Calculated properties

potassium tungsten silver bromide (K2WAgBr6) [Fm-3m, cubic] by SCAN => density of states N(E) averaged over approximately E_F ± 0.2 eV 1.215 states/eV per atom
Ta-W-Mo compound TaWMo2 [P2/m, monoclinic], (001) in-plane biaxial strain of +2%, no out-of-plane cell relaxation by revPBE => density of states N(E) averaged over approximately E_F ± 0.2 eV 0.435 states/eV per atom, ⟨v_F⟩ 6.842 10⁵ m/s, E_strained − E_unstrained 23.20 meV/atom, average of the two in-plane principal stresses (tension taken as positive) 10.49 GPa
ReK2F4Cl2 [P4/mmm, tetragonal], at 6 GPa by vdW-DF-cx => density of states N(E) averaged over approximately E_F ± 0.2 eV 0.449 states/eV per atom, near-E_F spin polarization -20.18 %, maximum spin magnetic moment on a single atom 2.079 μ_B
lutetium nickel borocarbide [I4/mmm, tetragonal], (110)-plane biaxial strain: +1.2% by optB88-vdW => density of states N(E) averaged over approximately E_F ± 0.2 eV 0.504 states/eV per atom, E_strained − E_unstrained 3.464 meV/atom, average of the two in-plane principal stresses (tension taken as positive) 4.609 GPa
Co7GeSi [P3m1] by PBE => density of states N(E) averaged over approximately E_F ± 0.2 eV 1.190 states/eV per atom, near-E_F spin polarization -61.78 %, maximum spin magnetic moment on a single atom 1.659 μ_B
GST-124 [R-3m, rhombohedral], [1-100] axis strained uniaxially by -1% by PBEsol (remark: doubtful) => density of states N(E) averaged over approximately E_F ± 0.2 eV 0.323 states/eV per atom
AlB2-type hafnium diboride [P6/mmm, hexagonal] by PW91 => density of states N(E) averaged over approximately E_F ± 0.2 eV 0.093 states/eV per atom
ordered Ga0.5Al0.5BN2 [P3m1, trigonal] by PBEsol => density of states N(E) averaged over approximately E_F ± 0.2 eV 0.349 states/eV per atom
Ga2AsN [R3m, rhombohedral] by PBE => density of states N(E) averaged over approximately E_F ± 0.2 eV 0.144 states/eV per atom, Drude plasma frequency for light polarized along c 1.537 eV, directionally averaged resistivity–mean free path product 48.33 10⁻¹⁶ Ω m², in-plane ρ_0 × λ (⊥ c) 37.90 10⁻¹⁶ Ω m², product of resistivity and electron mean free path along the c direction 107.4 10⁻¹⁶ Ω m²
Ga2SbCl [P-6m2, hexagonal] by rev-vdW-DF2 => density of states N(E) averaged over approximately E_F ± 0.2 eV 0.250 states/eV per atom
Ru-Mo compound RuMo [Cmmm, orthorhombic] by PBE (remark: doubtful: it relaxed to a cell whose proportions differ from the given one's by over 8%) => density of states N(E) averaged over approximately E_F ± 0.2 eV 1.052 states/eV per atom
infinite-layer CuCaO2, (100)-plane biaxial strain: -4.5% by MS2 => density of states N(E) averaged over approximately E_F ± 0.2 eV 0.170 states/eV per atom, ⟨v_F⟩ 6.861 10⁵ m/s